Calculated properties

## YAgSe2(100) surface (P-421m), d_slab = 16.6 Å
LDA results
calculated electronic band gap: 1.2 eV

## Pd4CuNiIn6 (I4/mmm)
HSE06 results
calculated electronic band gap: 0.0 eV

## FrAsSe3 (P21)
r²SCAN results
calculated electronic band gap: 1.7 eV

## La2Cu4AsP2 (C2221)
HSE06 results
calculated electronic band gap: 0.0 eV